{"compound": "amorphous In-Ga-Zn oxide (In:Ga:Zn = 1:1:4)", "system": "Zn atom (bonded to 4 O; 3.97 Å from the defect) at interstitial H (charge +1; as a hydroxyl; nearest metals Zn at 2.5 Å, Zn at 2.5 Å, Zn at 2.6 Å, Zn at 2.7 Å and Ga at 3.2 Å)", "method": "HSE06 on r²SCAN geometries", "remark": "such values missed their lab check; a learned potential made the glass", "⁶⁷Zn quadrupole coupling C_Q (eQV_zz/h) [MHz]": -20.2}
{"compound": "alpha-Al2O3", "system": "Zn-H pair (Zn_{Al}–H_{i}), charge 0", "method": "r²SCAN", "atoms-in-molecules (AIM) charge of one oxygen atom 3.7 Å from the defect's center [e]": -1.68, "atoms-in-molecules (AIM) charge of one oxygen atom 4.8 Å from the defect's center [e]": -1.68, "atoms-in-molecules (AIM) charge of one oxygen atom 5.0 Å from the defect's center [e]": -1.68}
{"compound": "Mg-substituted InGaZnO4 (R3m, 11.1% of the Zn sublattice, 1.4×10²¹ cm⁻³)", "system": "crystal with Ga and Zn in separate layers, periodic array of neutral dopants, at the undoped r2SCAN lattice, no spin-orbit coupling", "method": "HSE06 on r²SCAN geometries", "remark": "not checked against measurements", "doping-induced valence band edge shift (aligned at the host cores) [eV]": -0.057, "valence-band-edge spectral weight after doping [%]": 92, "Mg character of the VBM [%]": 0.2, "CBM shift upon doping, with host-core alignment [eV]": 0.034, "unfolded spectral weight of the conduction band minimum [%]": 100, "Mg character at the bottom of the conduction band [%]": 0.4}
{"compound": "CH3N adsorbed on the Mo(111) surface", "method": "rev-vdW-DF2", "remark": "this method missed its lab check", "energy of formation from CH4(g), NH3(g) and H2(g) [eV]": -0.08}
{"compound": "the gas-phase reaction GaMe2Et → GaMeEt + Me", "method": "ωB97M(2)//PBE0-D3(BJ)", "remark": "not checked against measurements", "bond dissociation enthalpy at 298 K [kJ mol⁻¹]": 320.5}
{"compound": "gas-phase dissociative electron attachment e⁻ + TaF4(NHMe) → TaF3(NHMe) + F⁻", "method": "r²SCAN-D4//ωB97X-D3(BJ)", "remark": "not checked against measurements", "thermochemical reaction threshold ΔE(0 K) [eV]": 3.06}
{"compound": "metal-ferroelectric-metal stack of (001)-oriented P4mm BaTiO3 and Ir(001) electrodes at zero bias", "system": "17 cation planes thick, ending in TiO2, fcc Ir strained to fit the film, abrupt single-domain model, planes counted from the interface that the polarization points away from", "method": "r²SCAN+rVV10", "remark": "not checked against measurements", "local density of states at the Fermi energy in cation plane 1 [per eV per cation]": 0.14, "local density of states at the Fermi energy in cation plane 2 [per eV per cation]": 0.0055, "local density of states at the Fermi energy in cation plane 3 [per eV per cation]": 0.010, "local density of states at the Fermi energy in cation plane 4 [per eV per cation]": 0.00016, "local density of states at the Fermi energy in cation plane 5 [per eV per cation]": 0.0016, "local density of states at the Fermi energy in cation plane 6 [per eV per cation]": 3.6e-05}
{"compound": "*SiHBr2 → *SiHBr + *Br on t-MoSi2(112) (tetragonal phase, Si-terminated)", "method": "r²SCAN+rVV10//rev-vdW-DF2", "remark": "the same calculation in rev-vdW-DF2 missed its lab check; the saddle is mainly another motion than the bond's breaking", "barrier height from the adsorbed reactant to the transition state [eV]": 0.20}
{"compound": "gas-phase reaction GaH3(SMe2) → GaH3 + Me2S", "method": "a collision-limit estimate on ωB97M(2)//PBE0-D3(BJ)", "remark": "not checked against measurements", "maximum possible log10 k∞ at 200 °C, k∞ in s⁻¹": 8.5, "maximum possible log10 k∞ at 300 °C, k∞ in s⁻¹": 9.9, "maximum possible log10 k∞ at 400 °C, k∞ in s⁻¹": 10.9}
{"compound": "a-InGaZnO4 (low density, 4.75 g/cc)", "system": "Ga atom (bonded to 4 O; 3.38 Å from the defect) at interstitial H (charge -1; as a hydroxyl; nearest metals Zn at 2.5 Å, In at 2.9 Å, Ga at 3.3 Å, Ga at 3.4 Å and Zn at 3.6 Å)", "method": "HSE06 on r²SCAN geometries", "remark": "such values missed their lab check; a learned potential made the glass; it may ionize in a larger cell; metals trap two of the electrons, and in HSE06 such forms are almost never as stable as charge +1", "nuclear quadrupole coupling constant C_Q of ⁷¹Ga [MHz]": 12.1}
{"compound": "α-quartz SiO2", "space_group": "No. 154", "system": "interstitial Cr atom (Cr_{i}), in the lowest form on its migration path", "method": "PBEsol", "remark": "not checked against measurements", "charge-state +2 relaxation volume, Fermi level pinned to the valence band edge [Å³]": 0.8, "ΔV_rel (q = +2, E_F = E_C) [Å³]": 25.8}
{"compound": "CoCp(CO)2 adsorbed on bare Si0.5Ge0.5(100), with buckled dimers (p(2×2))", "system": "coverage 0.82 per nm², intact", "method": "r²SCAN+rVV10", "remark": "partly dissociated, with a bond stretched by over 18%; one random arrangement of the alloy", "total Bader charge summed over the adsorbate atoms, net of nuclear charge [e]": -0.60, "vacuum level shift upon adsorption [eV]": -0.58}
{"compound": "monoclinic HfO2", "space_group": "P21/c", "system": "Au on Hf's site, charge +2, spin 1/2, about C1 symmetry, nucleus: O with 1 Au at 2.01 Å and 2 Hf at 2.16 to 2.22 Å, 2.64 Å from the atom with the most spin", "method": "PBEsol on HSE06 geometries", "isotropic ¹⁷O hyperfine constant A_iso [MHz]": -4.60, "axial component of the ¹⁷O hyperfine tensor, (A∥ − A_iso)/2 [MHz]": -7.76, "¹⁷O nuclear quadrupole coupling e²Qq/h [MHz]": -10.1, "site spin magnetisation (Voronoi-cell integration) [electrons]": 0.049}
{"compound": "interstitial Na in amorphous Al3O3N", "system": "charge +1, mean over cells' lowest sites", "method": "r²SCAN", "remark": "this method missed its lab check; a learned potential made the glass", "shortest interatomic distance from Na [Å]": 2.17}
{"compound": "C2H2* → 2 CH* on CHC-precovered Rh(111) (3.0 CHC/nm²)", "system": "1.01 nm² cell", "method": "r²SCAN+rVV10//rev-vdW-DF2", "remark": "the same calculation in rev-vdW-DF2 missed its lab check on clean surfaces' barriers; any barrier to entering the layer is left out; the slab's lower magnetic state isn't used", "apparent activation energy relative to the gas-phase reactant [eV]": -2.07}
{"compound": "gas-phase reaction Ni(Me-amd)2 → Ni(CH3NCNCH3)(Me-amd) + CH3", "system": "Me-amd: N,N'-dimethylacetamidinate", "method": "r²SCAN+rVV10//PBE0-D3(BJ)", "remark": "not checked against measurements", "ΔH_rxn at 298 K [kJ mol⁻¹]": 308.6}
{"compound": "RuAl", "space_group": "Pm-3m", "system": "Cr on Ru's site", "method": "RPBE + defect scattering theory", "remark": "not checked against measurements", "residual resistivity increase per at.% of defects, dilute limit [μΩ cm per at.%]": 4.23}
{"compound": "diffusion of germanium atoms along the Σ9 coincidence-site-lattice symmetric tilt boundary (221)[1-10] in fcc gold", "method": "r²SCAN", "remark": "this method missed its lab check", "activation energy for diffusion along [1-10] (including any defect formation energy) [eV]": 0.49, "activation energy for diffusion along [11-4] (including any defect formation energy) [eV]": 0.64}
{"compound": "the Σ73 (11 -3 4)[11-2] symmetric tilt grain boundary in bcc W", "method": "r²SCAN", "smallest distance between two W atoms [Å]": 2.56}
{"compound": "transition state of the gas-phase reaction Hf(MeCp)2(CH3)2 + Si(OH)(NH2)3 → Hf(OSi(NH2)3)(MeCp)(CH3)2 + MeCpH", "system": "singlet path; second reactant: a molecular model of a silanol on nitride; surface modeled: silicon nitride; MeCpH: 1-methylcyclopentadiene", "method": "ωB97X-D3(BJ)", "r(H–C) for the bond being formed [Å]": 1.40, "Mayer bond order of the incipient H···C bond": 0.49}
{"compound": "otherwise H-saturated Ge(001)(2×1)", "system": "reaction Ge2H6(g) → Ge2H5* + H* (dissociative adsorption) at the two atoms of one dimer (bare Ge and bare Ge), 2.56 nm² cell", "method": "transition-state theory on RPBE//r²SCAN+rVV10", "remark": "r2SCAN+rVV10 missed its lab check on barriers", "log10 of the gas-surface reaction rate in s⁻¹ per free site at a reactant gas pressure of 1 Torr and 300 °C": -4.5, "log10 of the gas-surface reaction rate in s⁻¹ per free site at a reactant gas pressure of 1 Torr and 400 °C": -3.6, "log10 of the gas-surface reaction rate in s⁻¹ per free site at a reactant gas pressure of 1 Torr and 500 °C": -2.9}
{"compound": "monoclinic CuAl", "space_group": "No. 12", "system": "stoichiometric crystal, cell with β = 125°", "method": "r²SCAN + transition-state theory with r²SCAN vibrations", "remark": "this method missed its lab check on diffusion in compounds; leaves out a mechanism that could be faster; a lower path may exist", "activation energy for net-transport (not tracer) diffusion of Cu along the a axis at 300 °C [eV]": 1.86, "base-10 logarithm of the net-transport diffusion coefficient of copper along [100], as distinct from its tracer value, in cm²/s at 100 °C": -26.0, "base-10 logarithm of the net-transport diffusion coefficient of copper along [100], as distinct from its tracer value, in cm²/s at 300 °C": -17.2, "base-10 logarithm of the net-transport diffusion coefficient of copper along [100], as distinct from its tracer value, in cm²/s at 400 °C": -14.8, "D_0 of Cu along the a axis for net transport (not tracer diffusion) [cm²/s]": 0.2, "a-axis diffusion activation volume of Cu for net transport, not tracer diffusion [atomic volumes]": 0.60}
{"compound": "CF2 on fluorinated wurtzite ZnO(10-10) with 11.9 F/nm²", "system": "coverage 0.75 per nm², reacted: split into CF (on O and Zn) and F (on Zn), 1 C-F bond opened", "method": "r²SCAN+rVV10", "remark": "not checked against measurements; the surface is metastable, as it has a lower form; other products may be lower", "adsorption energy with surface reaction, referenced to the gas-phase molecule (exothermic negative) [eV]": -2.44}
{"compound": "β-Si3N4(0001) with 6.0 NH2 and 6.0 NH per nm²", "system": "band of the scissor of NH2 bonded to Si (one mode per cell) at the reacting site after the step N-HfCl3* + NH3 → N-HfCl2(NH2)* + HCl (earlier: HfCl4 binds at N-H and loses Cl as HCl), 1.5 nm² cell", "method": "r²SCAN+rVV10", "remark": "such values missed their lab check in r2SCAN+rVV10; the product may have lower forms", "ω_harm [cm-1]": 1597, "ω_harm (D in place of H) [cm-1]": 1184}